{"compound": "NpPO4", "space_group": "P21/c", "method": "r²SCAN+U", "nearest neighbours (P–O) [Å]": 1.53, "nearest neighbours (Np–O) [Å]": 2.44}
{"compound": "LaAu11Al", "space_group": "C2/m, #12", "method": "r2SCAN", "field gradient Vzz (La) [×10²¹ V/m²]": -2.53, "field gradient's asymmetry (La)": 0.05, "quadrupole coupling size (La) [MHz]": 12.6, "highest NQR line (La) [MHz]": 2.70, "field gradient Vzz (Al) [×10²¹ V/m²]": -2.18, "field gradient's asymmetry (Al)": 0.06}
{"compound": "TiPtAl", "space_group": "P-62c, #190", "method": "r2SCAN", "volume [Å³/atom]": 15.8}
{"compound": "Y2TiPt4Al3", "space_group": "P-4m2, #115", "method": "r2SCAN", "field gradient Vzz (Y) [×10²¹ V/m²]": 4.91, "field gradient's asymmetry (Y)": 0.39, "field gradient Vzz (Ti) [×10²¹ V/m²]": 0.36, "field gradient's asymmetry (Ti)": 0.00, "quadrupole coupling size (Ti) [MHz]": 2.14, "highest NQR line (Ti) [MHz]": 0.459}
{"compound": "PtPS4", "space_group": "P-1, #2", "method": "r²SCAN+rVV10", "plasma frequency [eV]": 1.39, "rms Fermi velocity [×10⁵ m/s]": 1.76, "resistivity times mean free path [×10⁻¹⁶ Ω m²]": 50.4, "lowest plasma frequency [eV]": 0.71, "highest plasma frequency [eV]": 1.92, "resistivity times mean free path along best axis [×10⁻¹⁶ Ω m²]": 30.2}
{"compound": "Mo2Rh5Pt5", "space_group": "C2/m, #12", "method": "r2SCAN", "states at the Fermi level [per eV per atom]": 0.74}
{"compound": "Rh2ZnIn", "space_group": "P4/mmm, #123", "method": "r2SCAN", "remark": "metallic, and in good metals electrons carry most of the heat", "electronic thermal conductivity by Wiedemann Franz at 300 K [W/(m K)]": 190, "bulk over shear modulus": 2.25, "longitudinal sound speed [km/s]": 5.21, "transverse sound speed [km/s]": 2.75, "mean sound speed [km/s]": 3.08, "Debye temperature [K]": 373, "minimum lattice thermal conductivity [W/(m K)]": 0.99}
{"compound": "Cs2GeSiTe4", "space_group": "Fddd, #70", "method": "r²SCAN+rVV10", "quadrupole coupling size (Ge) [MHz]": 4.81, "highest NQR line (Ge) [MHz]": 0.784, "field gradient Vzz (Si) [×10²¹ V/m²]": -0.79, "field gradient's asymmetry (Si)": 0.28, "field gradient Vzz (Te) [×10²¹ V/m²]": -35.5, "field gradient's asymmetry (Te)": 0.98}